Calculated properties

compound, symmetry, system, functional, surface energy [J/m2]
YHoLi2Te4, "P2/m, no. 10", (001) facet, r²SCAN, 0.38
B2AsP, "P3m1, no. 156", (11-20) facet, r2SCAN+rVV10, 1.66
TaCu5Sm2Ba4O14, "P4/mbm, no. 127", (001) facet, r²SCAN, 1.34
CrGaO3, "C2/m, no. 12", (40-1) facet, r²SCAN, 1.19